Calculations on ordered In₁.₅Ga₀.₅O₃ in R3, rhombohedral (uniaxially strained by +2.4% along [0001], zero transverse strain) with HSE06@PBE yield a calculated smallest direct gap of 2.550 eV.
With PBE+D3, we obtain for Cu₄PbP₁₀ in R3m, rhombohedral a calculated smallest direct gap of 0.950 eV.
Calculations on Mg3SSeTe in P3m1 with HSE06 yield a calculated smallest direct gap of 2.316 eV.
With B3PW91, we obtain for cubic barium chloride in Fm3̄m, cubic (uniaxial strain ∥ [001]: +0.5%) a calculated smallest direct gap of 7.454 eV.
With B3LYP, we obtain for Cd₆SSe₂Te₃ in P3m1, trigonal (in the Hg₆SSe₂Te₃ lattice) a calculated smallest direct gap of 1.157 eV.
With HSE06@PBE, we obtain for bütschliite K₂CaC₂O₆ (-0.5% (0001) biaxial strain) a calculated smallest direct gap of 6.156 eV.
With LDA, we obtain for Ge₂HfTiO₆ in Fm3̄m, cubic (in the Sn₂HfTiO₆ lattice) a calculated smallest direct gap of 1.680 eV.
With r2SCAN, we obtain for CdHgBr4 in P-4m2 (+2% biaxial strain in the (001) plane) a calculated smallest direct gap of 2.107 eV.
With HSE06, we obtain for PbSnCl₆ in R3, rhombohedral a calculated smallest direct gap of 3.803 eV.
With r2SCAN+rVV10, we obtain for 1T-SnSSe a calculated smallest direct gap of 1.764 eV.
With PBE, we obtain for TiSiC₂ in P3m1, trigonal (in the NbSiC₂ lattice) a calculated smallest direct gap of 0.706 eV.
Calculations on In₂GeSiO₇ in Cm, monoclinic (uniaxial strain ∥ [100]: +1.5%) with PBE+D3(BJ) yield a calculated smallest direct gap of 2.521 eV.